First-principles data

4H-SiC / PBE+D4 (remark: doubtful: it includes the strain energy of another functional's geometry) / formation energy -0.34 eV per atom [measured: formation enthalpy -66.6 kJ/mol (4H)]